| formula | space group | system | functional | result |
|---|---|---|---|---|
| trigonal As₂LaZn₂ | P3̄m1 | (112̄0) facet, 8.5 Å thick film | DFT (PBEsol) | surface formation energy 0.84 J/m2 |
| PtCu3 | P63/mmc | (0001) surface, 8.4 Å film | DFT (PBEsol) | density of states within about 0.2 eV of the Fermi energy 0.397 states/eV per atom |